We ran r2SCAN meta-GGA on a Ga atom (bonded to 5 O; 3.80 Å from the defect) at interstitial H (charge -1; as a hydroxyl; nearest metals Ga at 2.6 Å, In at 2.7 Å, Ga at 2.8 Å, Ga at 2.9 Å and Ga at 3.2 Å) in amorphous In-Ga-O with In:Ga = 1:5 (remark: such values missed their lab check; a learned potential made the glass; metals trap two of the electrons, and in HSE06 such forms are almost never as stable as charge +1; includes a lasting rearrangement of the glass) and found that its quadrupole interaction constant C_Q of the ⁷¹Ga nucleus is -9.6 MHz and its ηQ is 0.72.
We ran HSE06 on r²SCAN geometries on a Ga atom (bonded to 6 O; 3.94 Å from the defect) at interstitial H (charge -1; as a hydroxyl; nearest metals Zn at 2.2 Å, Ga at 2.6 Å, Ga at 2.7 Å, Ga at 2.8 Å and Ga at 2.9 Å) in amorphous Ga-Zn-O with Ga:Zn = 5:1 (remark: such values missed their lab check; a learned potential made the glass; metals trap two of the electrons; includes a lasting rearrangement of the glass) and found that its quadrupole interaction constant C_Q of the ⁷¹Ga nucleus is 21.7 MHz.
When a Ga atom (bonded to 4 O; 3.17 Å from the defect) at an O vacancy (charge 0; the missing O was bonded to 1 Ga and 2 Zn; nearest metals Zn at 1.5 Å, Ga at 1.7 Å, Zn at 1.9 Å, Ga at 3.2 Å and In at 3.6 Å) in amorphous oxide with a metal composition of In:Ga:Zn = 1:4:1 is calculated with r2SCAN meta-GGA (remark: such values missed their lab check; a learned potential made the glass; includes a lasting rearrangement of the glass), the quadrupole interaction constant C_Q of the ⁷¹Ga nucleus is 14.3 MHz and the ηQ is 0.71.
When a Ga atom (bonded to 4 O at 1.83 to 1.92 Å) (the higher in coupling of 2 such) in amorphous Ga2O3 (defect-free, quenched sample 6) is calculated with HSE06 on r²SCAN geometries (remark: such values missed their lab check; a learned potential made the glass), the quadrupole interaction constant C_Q of the ⁷¹Ga nucleus is 33.4 MHz.